DFT results

Compound	Symmetry	System	Method	Remark	Result
Y3Cu	P4/mmm	(110) surface, 9.8 Å film	PBEsol	-	surface energy 1.05 J/m²
NiTiGe2	P4/nmm	(100) surface plane, 5.5 Å film	PBEsol	-	work function 4.56 eV
AlAg6	I4/mmm	-	PET-MAD-S 1.6 (machine-learned potential)	-	shear modulus (Hill average) 30.35 GPa; Young's modulus (Hill average) 81.28 GPa; elastic constant C11 126.9 GPa; elastic constant C12 54.95 GPa; elastic constant C13 74.42 GPa; elastic constant C33 97.00 GPa
La3CoGa3Sn2	P-62m	(10-10) surface, 6.4 Å film	PBEsol	-	surface energy 0.83 J/m²
VMn2B4	P1	-	r2SCAN	-	mean distance from V to its 7 nearest neighbours 2.247 Å
ZrYSe3	P-1	neutral V_Zr, 30-atom cell, from the pure elements	PET-MAD-S 1.6 (machine-learned potential)	-	defect formation energy 1.93 eV
Zn2PdMg4	-	film, in (0001) orientation,, about 7 Å thick (on the ordered crystal's own axes), with Li for the outermost Mg	r2SCAN	-	work function 3.09 eV
ordered Mg0.25Zn0.75O	I4/mmm	(100) surface plane, 10.6 Å film	HSE06	-	surface energy 0.76 J/m²
YLiF4	I41/a	(001) surface plane, 8.0 Å film	HSE06	-	ionization potential 10.31 eV
Pd7Ti	I4/mmm	-	PBEsol	without LO-TO splitting	top optical phonon 230 cm⁻¹
MoW3Ta3	R3m	Re_Mo, 1 in 4	r2SCAN	-	density of states within about 0.4 eV of the Fermi level 0.560 states/eV per atom
Ga4In4SSe7	Cm	Fe_Ga (site 1 of 4), 1 in 8	rVV10	doubtful	substitution energy 1.79 eV
delta′-Ti2N	-	Al_Ti, 1 in 20	HSE06	-	density of states within about 0.4 eV of the Fermi level 0.304 states/eV per atom
SrAuGa2Sn	Imm2	-	r2SCAN	-	energy of formation -0.55 eV per atom
TiS2	I41/amd	Au_Ti, 1 in 8	vdW-DF2	-	calculated gap between filled and empty levels 0.000 eV
PdCu2In	P4/mmm	neutral Cu vacancy, 32-atom cell	PBEsol	-	density of states within about 0.4 eV of the Fermi level 0.355 states/eV per atom